Calculated properties

gaseous MoH(CO)3, name: tricarbonylhydridomolybdenum
functional: G0W0@ωB97X-D3(BJ)//ωB97X-D3(BJ)
remark: not checked against measurements
binding energy of occupied level 7 (counted from the highest, with levels of like energy grouped): 15.2 eV
binding energy of occupied level 8 (counted from the highest, with levels of like energy grouped): 15.4 eV
binding energy of occupied level 9 (counted from the highest, with levels of like energy grouped): 15.7 eV
binding energy of occupied level 10 (counted from the highest, with levels of like energy grouped): 16.1 eV
binding energy of occupied level 11 (counted from the highest, with levels of like energy grouped): 18.5 eV
binding energy of occupied level 12 (counted from the highest, with levels of like energy grouped): 18.9 eV

gaseous Hnacnac, name: N,N'-dimethyl-2,4-pentanediimine (enamine)
functional: G0W0@ωB97X-D3(BJ)//ωB97X-D3(BJ)
binding energy of occupied level 7 (counted from the highest, with levels of like energy grouped): 13.6 eV
binding energy of occupied level 8 (counted from the highest, with levels of like energy grouped): 13.9 eV
binding energy of occupied level 9 (counted from the highest, with levels of like energy grouped): 14.3 eV
binding energy of occupied level 10 (counted from the highest, with levels of like energy grouped): 14.5 eV
binding energy of occupied level 11 (counted from the highest, with levels of like energy grouped): 14.7 eV
binding energy of occupied level 12 (counted from the highest, with levels of like energy grouped): 15.0 eV

gaseous MnO(OH), name: hydroxooxomanganese
functional: G0W0@ωB97X-D3(BJ)//ωB97X-D3(BJ)
remark: not checked against measurements; spin-contaminated
binding energy of occupied level 7 (counted from the highest, with levels of like energy grouped): 13.1 eV
binding energy of occupied level 8 (counted from the highest, with levels of like energy grouped): 13.4 eV
binding energy of occupied level 9 (counted from the highest, with levels of like energy grouped): 13.5 eV
binding energy of occupied level 10 (counted from the highest, with levels of like energy grouped): 13.6 eV
binding energy of occupied level 11 (counted from the highest, with levels of like energy grouped): 14.2 eV
binding energy of occupied level 12 (counted from the highest, with levels of like energy grouped): 16.6 eV

gaseous V(NEtMe)2, name: bis(ethylmethylamido)vanadium
functional: G0W0@ωB97X-D3(BJ)//ωB97X-D3(BJ)
remark: not checked against measurements
binding energy of occupied level 7 (counted from the highest, with levels of like energy grouped): 7.9 eV
binding energy of occupied level 8 (counted from the highest, with levels of like energy grouped): 9.7 eV
binding energy of occupied level 9 (counted from the highest, with levels of like energy grouped): 11.0 eV
binding energy of occupied level 10 (counted from the highest, with levels of like energy grouped): 11.2 eV
binding energy of occupied level 11 (counted from the highest, with levels of like energy grouped): 12.2 eV
binding energy of occupied level 12 (counted from the highest, with levels of like energy grouped): 12.8 eV

gaseous PHF2, name: difluorophosphine
functional: G0W0@ωB97X-D3(BJ)//ωB97X-D3(BJ)
binding energy of occupied level 7 (counted from the highest, with levels of like energy grouped): 18.6 eV

gaseous SiH2(SMe2), name: (dimethyl sulfide)dihydridosilicon
functional: G0W0@ωB97X-D3(BJ)//ωB97X-D3(BJ)
binding energy of occupied level 7 (counted from the highest, with levels of like energy grouped): 15.4 eV
binding energy of occupied level 8 (counted from the highest, with levels of like energy grouped): 15.7 eV
binding energy of occupied level 9 (counted from the highest, with levels of like energy grouped): 16.2 eV
binding energy of occupied level 10 (counted from the highest, with levels of like energy grouped): 16.8 eV

gaseous Si(NMe2)(OH), name: (dimethylamido)(hydroxo)silicon
functional: G0W0@ωB97X-D3(BJ)//ωB97X-D3(BJ)
binding energy of occupied level 7 (counted from the highest, with levels of like energy grouped): 14.3 eV
binding energy of occupied level 8 (counted from the highest, with levels of like energy grouped): 15.4 eV
binding energy of occupied level 9 (counted from the highest, with levels of like energy grouped): 15.8 eV
binding energy of occupied level 10 (counted from the highest, with levels of like energy grouped): 16.3 eV
binding energy of occupied level 11 (counted from the highest, with levels of like energy grouped): 18.2 eV

gaseous AuI2, name: gold diiodide
functional: G0W0@ωB97X-D3(BJ)//ωB97X-D3(BJ)
remark: not checked against measurements
binding energy of occupied level 7 (counted from the highest, with levels of like energy grouped): 10.7 eV
binding energy of occupied level 8 (counted from the highest, with levels of like energy grouped): 10.8 eV
binding energy of occupied level 9 (counted from the highest, with levels of like energy grouped): 12.0 eV
binding energy of occupied level 10 (counted from the highest, with levels of like energy grouped): 12.1 eV
binding energy of occupied level 11 (counted from the highest, with levels of like energy grouped): 13.0 eV
binding energy of occupied level 12 (counted from the highest, with levels of like energy grouped): 13.2 eV

gaseous GeF4(NHMe2), name: (dimethylamine)tetrafluorogermanium
functional: G0W0@ωB97X-D3(BJ)//ωB97X-D3(BJ)
binding energy of occupied level 7 (counted from the highest, with levels of like energy grouped): 15.1 eV
binding energy of occupied level 8 (counted from the highest, with levels of like energy grouped): 15.2 eV
binding energy of occupied level 9 (counted from the highest, with levels of like energy grouped): 15.6 eV
binding energy of occupied level 10 (counted from the highest, with levels of like energy grouped): 15.8 eV
binding energy of occupied level 11 (counted from the highest, with levels of like energy grouped): 16.8 eV
binding energy of occupied level 12 (counted from the highest, with levels of like energy grouped): 17.0 eV

gaseous RhFCl2, name: dichlorofluororhodium
functional: G0W0@ωB97X-D3(BJ)//ωB97X-D3(BJ)
remark: not checked against measurements
binding energy of occupied level 7 (counted from the highest, with levels of like energy grouped): 11.7 eV
binding energy of occupied level 8 (counted from the highest, with levels of like energy grouped): 12.2 eV
binding energy of occupied level 9 (counted from the highest, with levels of like energy grouped): 12.7 eV
binding energy of occupied level 10 (counted from the highest, with levels of like energy grouped): 13.1 eV
binding energy of occupied level 11 (counted from the highest, with levels of like energy grouped): 13.2 eV
binding energy of occupied level 12 (counted from the highest, with levels of like energy grouped): 13.7 eV

gaseous MoCl(PMe3)2, name: chlorobis(trimethylphosphine)molybdenum
functional: G0W0@ωB97X-D3(BJ)//ωB97X-D3(BJ)
remark: not checked against measurements
binding energy of occupied level 7 (counted from the highest, with levels of like energy grouped): 9.9 eV
binding energy of occupied level 8 (counted from the highest, with levels of like energy grouped): 10.1 eV
binding energy of occupied level 9 (counted from the highest, with levels of like energy grouped): 10.4 eV
binding energy of occupied level 10 (counted from the highest, with levels of like energy grouped): 11.1 eV
binding energy of occupied level 11 (counted from the highest, with levels of like energy grouped): 11.4 eV
binding energy of occupied level 12 (counted from the highest, with levels of like energy grouped): 11.8 eV

gaseous Sc(NH2)2, name: diamidoscandium
functional: G0W0@ωB97X-D3(BJ)//ωB97X-D3(BJ)
remark: not checked against measurements
binding energy of occupied level 7 (counted from the highest, with levels of like energy grouped): 37.9 eV
binding energy of occupied level 8 (counted from the highest, with levels of like energy grouped): 38.6 eV